DFT results

rev-vdW-DF2 run on GeSb₂SeTe₃ (R3m), -0.8% biaxial strain in the (0001) plane finished: E_strain = 0.841 meV atom⁻¹, mean biaxial stress (tension positive) = -0.587 GPa
DFT-PBEsol run on AlGaO₃ (Cm), -0.8% uniaxial strain along [001] finished: E_strain = 0.503 meV atom⁻¹, uniaxial normal stress (compression negative) = -1.967 GPa